{"formula": "HfSSe", "sg": "P3m1", "case": "2D slab, 2-layer stack", "xc": "r2SCAN meta-GGA", "remark": "doubtful", "E_vac − E_CBM [eV]": 5.10}
{"formula": "CuSe", "sg": "Pmmn", "case": "sheet, 1 layer", "xc": "PBE+D3", "work function Φ [eV]": 4.87}
{"formula": "ordered WS0.5Se1.5", "sg": "C2/m", "case": "2D slab, 1L nanosheet", "xc": "PET-OMat-S+D3(BJ) (machine-learned potential)", "cleavage energy Ecl [J/m^2]": 0.55}
{"formula": "HfSiO4", "sg": "Cmmm", "case": "(010) facet, film 9.8 angstroms in thickness", "xc": "DFT (PBEsol)", "E_vac − E_CBM [eV]": 5.83}